Computed values

Compound & Symmetry & Case & Method & Remark & Substitution energy [eV] \\
\hline
reidite (ZrSiO$_{4}$) & I4$_{1}$/a & Cr$_{Si}$, 1/8 substitution & hybrid DFT (HSE06) & - & 3.3 \\
CaF2-type NiSi$_{2}$ & - & Mg$_{Si}$, 1/32 substitution & hybrid DFT (HSE06) & doubtful & -0.6 \\